First-principles data

formula	case	method	V/N [Å³/atom]
infinite-layer CaCuO2	-1.6% biaxial strain parallel to (110)	PET-OMat-S (machine-learned potential)	12